DFT results

Crystal; Symmetry; System; Method; Remark; Result
bare (111) surface of cubic bixbyite In₂O₃; -; "O atom (in C2H3O2; bonded to C, and to In of the surface; one of 2 alike) of reacted acetic acid (split into C2H3O2 (on In) and H (on O)), θ = 0.56 nm⁻²"; HSE06 ΔSCF on r2SCAN+rVV10 geometries; "not checked against measurements; other products may be lower"; O 1s binding energy shift relative to O bonded to C in gas-phase AcOH -1.19 eV
amorphous InGaZnO₄ cooled from the melt at 3 K/ps; -; nearest metal to an H on metal at an O vacancy holding two H (charge +2); r2SCAN; "such values missed their lab check; a learned potential made the glass; some sites include a lasting rearrangement of the glass"; "mean absolute ⁷¹Ga quadrupolar coupling constant C_Q over 5 sites where that atom is Ga 14.8 MHz; smallest magnitude of the ⁷¹Ga quadrupole coupling constant C_Q over 5 sites where the metal is Ga 7.5 MHz; absolute ⁷¹Ga C_Q (highest of 5 sites where that metal is Ga) 24.2 MHz; 1σ variability of the ⁷¹Ga QCC magnitude (C_Q) among 5 Ga sites 6.0 MHz"
structurally amorphous W₈₀P₂₀; -; melt-and-quench structure, atoms held fixed; LDA + Kubo-Greenwood on PBEsol geometries; "the same calculation in r2SCAN missed its lab check on glasses; a learned potential made the glass"; residual electrical resistivity 141 micro-ohm cm
Cl⁺ fragment ion production via e⁻ + MoH₂Cl → MoH₂ + Cl⁺ + 2e⁻ in the gas phase; -; -; B2GP-PLYP-D3(BJ)//ωB97X-D3(BJ); not checked against measurements; minimum energy thermochemically required for the reaction at 0 K 16.86 eV
3-atom tantalum nucleus on the surface of monolayer WSe₂; -; lowest total energy among the structures sampled, no cluster-surface reaction; r2SCAN+rVV10; "this method missed its lab check; rests on an intact structure that is metastable against reacting with the surface"; "binding energy per atom relative to isolated adatoms (positive = bound) 2.25 eV; energy to remove one atom from the cluster as an isolated adatom 4.25 eV"
gaseous MoCpH(CO)3; -; name: tricarbonyl(cyclopentadienyl)hydridomolybdenum; ωB97M-V without VV10//ωB97X-D3(BJ); not checked against measurements; isotropic static electronic polarizability 20.2 Å3
gaseous BF2(OH2); -; name: aquadifluoroboron; ωB97X-D3(BJ); -; "ZPE correction 0.890 eV; lowest normal-mode frequency (harmonic) 28 cm-1; highest vibrational frequency in the harmonic approximation 3881 cm-1"
cyclo[CH(SiCl)CHCHCHCH] adsorbed on Mo/Si-terminated tetragonal MoSi2(110); -; -; rev-vdW-DF2; this method missed its lab check; reaction energy of formation from gaseous HCl, SiH₄, CH₄ and H₂ 2.99 eV
F_O in amorphous In-Zn oxide (In:Zn = 1:1); -; n-type limit (EF at the CBM), chemical potentials set by ½F₂ and ½O₂, original first shell of the O site: Zn at 1.95 Å, In at 2.05 and 2.11 Å; HISS; "a learned potential made the glass; not checked against measurements; one site in one model"; formation energy in charge state +1 -1.10 eV
amorphous TiO2 with 4.1 OH per nm²; -; "reaction [C4H9S]* + Ru(tmm)(CO)3 → [C4H9S]Ru(tmm)(CO)2* + CO (Ru(tmm)(CO)3 = tricarbonyl(trimethylenemethane)ruthenium) at a full inhibitor layer of butanethiol (bound by BuSH + OH* → C4H9S* + H2O; 2.7 per nm²), 1.46 nm² cell, gas at 10 Pa"; transition-state theory on r2SCAN+rVV10; "not checked against measurements; from a constrained structure, not a true saddle; one patch of a glass that a learned potential made; with estimated vibrations"; "log10 of the net rate per site in s⁻¹ at 150 °C, ignoring competing reactions -9.4; log10 of the net rate per site in s⁻¹ at 250 °C, ignoring competing reactions -7.8; log10 of the net rate per site in s⁻¹ at 350 °C, ignoring competing reactions -6.7"
monoclinic hafnium(IV) oxide; P2₁/c; Li substitutional on Hf (Li_Hf), total magnetization (μB): 0 for q = -1, 1 for q = -2, metastable minimum for q = -2; HISS; "one charge is never the lowest (negative U); this method missed its lab check"; "trap level Et − Ev (-1/-2) 2.59 eV; trap depth Ec − Et (-1/-2) 3.98 eV"
(101) face of alpha-cristobalite SiO₂ carrying 4.9 hydroxyls per square nanometre as single silanols; -; "surface O atom (bonded to 2 Si, and to La of the adsorbate; 1.7 Å below the adsorbate-free surface's top heavy atom) beside the adsorbed product of the step La-O-H* + Hf(NMe2)4 → La-O-Hf(NMe2)3* + HNMe2 (earlier: LaCp3 binds at O-H and loses Cp as CpH, then H2O replaces the grafted group's Cp with OH, releasing CpH (twice)), θ = 0.61 nm⁻²"; r2SCAN on r2SCAN+rVV10 geometries; the product may have lower forms; "O Bader charge (ground state) -1.62 e; Q_Bader of O (final state, incl. core-hole charge) -0.92 e"
gas-phase dissociation CdMe2 → CdMe + CH3; -; -; ωB97M-V//ωB97X-D3(BJ); not checked against measurements; BDE at 0 K 2.75 eV
B3 aluminum monophosphide; -; Fe interstitial defect (Feᵢ), chemical potentials referenced to the elemental phases; rev-vdW-DF2 with HSE06 band edges; "a lower state may be missing; not checked against measurements"; "ΔHf (EF = E_VBM + Eg/2) 1.97 eV; lowest-formation-energy charge state at midgap 1 e"
AlClF(ads) → AlF(ads) + Cl(ads) on Al-terminated γ-TiAl(110); -; -; RPBE//rev-vdW-DF2; -; barrier height from the adsorbed reactant to the transition state 0.46 eV
adsorbate-free Mo(110); -; "Si atom (in C5H15N2Si; bonded to 2 N and C, and to 2 Mo of the surface) of reacted SiMe2(NMe2)2 (split into C5H15N2Si (on Mo) and CH3 (on Mo)), θ = 0.89 nm⁻²"; PBEsol ΔSCF on r2SCAN+rVV10 geometries; "its lab check passed, but had no case like this; other products may be lower"; Si 2p3/2 core-electron binding energy (CEBE) from EF on a scale anchored to one measured line 100.32 eV